Crystal  Symmetry  Case  Method  Remark  ΔEf [eV]
tetragonal ScZr2InN  No. 123  neutral point defect V_Zr, 30-atom cell, from the pure elements  r²SCAN+rVV10  -  1.43
triclinic Ge15C  No. 1  neutral point defect V_Ge (site 11 of 15), 32-atom cell, C-rich  r2SCAN  doubtful: a label or description may not fit the structure that was computed  2.46
orthorhombic Tl2Au4S3  No. 59  neutral point defect V_Tl, 36-atom cell, from the pure elements  MACE-MPA-0 (machine-learned potential)  -  1.05
NaIn2GaI4  P2/m  neutral Na-on-Ga antisite, 32-atom cell, from the pure elements  PBEsol  -  -1.92